Crystal	System	Functional	Remark	Lowest principal value of the force dipole tensor at defect charge q = 0 (positive when it dilates the crystal) [eV]	P2 (q = 0), elastic dipole tensor eigenvalue with P1 ≤ P2 ≤ P3 (positive for expansion) [eV]	Maximum eigenvalue of the elastic dipole tensor Pij for q = 0 (positive = expansive) [eV]
monoclinic HfO2	substitutional Tc impurity at the Hf site, in its lowest form at each charge	HSE06	the supercell may bias an open shell's anisotropy; not checked against measurements	-8.9	-1.8	2.6